A surface Ir atom (bonded to 9 Ir, and to O of the adsorbate; level with the adsorbate-free surface's top heavy atom; one of 3 alike) beside intact adsorbed Ir(acac)3 on bare Ir(111) (coverage 0.63 per nm²) was studied in r²SCAN ΔSCF on r²SCAN+rVV10 geometries (remark: its lab check passed, but had no case like this), where its core-level Ir 4f7/2 binding energy (from the Fermi level, calibrated to one measured line) equals 60.72 eV, its core-level Ir 4f7/2 binding-energy shift (relative to the substrate's own line) equals -0.08 eV, its initial-state part of the Ir 4f7/2 shift (relative to the substrate's own line) equals -0.17 eV and its final-state (screening) part of the Ir 4f7/2 shift (relative to the substrate's own line) equals 0.09 eV.